DFT results

[r2SCAN meta-GGA] PdBaTeO₆ [P312]: theoretical density = 5.63 g/cm3, decomposition energy (negative if stable) = -63 meV atom⁻¹, cohesive energy = 4.34 eV per atom
[r2SCAN meta-GGA] TiSr₄N₄ [P-1]: theoretical density = 4.56 g/cm3, decomposition energy (negative if stable) = -9 meV atom⁻¹, cohesive energy = 4.59 eV per atom
[r2SCAN+rVV10] HfCa₂O₄ [Pbam]: theoretical density = 5.90 g/cm3, decomposition energy (negative if stable) = 4 meV atom⁻¹, cohesive energy = 6.80 eV per atom
[r2SCAN+rVV10] nitratine (NaNO₃): theoretical density = 2.41 g/cm3, decomposition energy (negative if stable) = -258 meV atom⁻¹, cohesive energy = 3.93 eV per atom; vs measured: density 2.257 g/cm³ (trigonal), cohesive energy 1795.4 kJ/mol (enthalpy of atomisation at 298.15 K)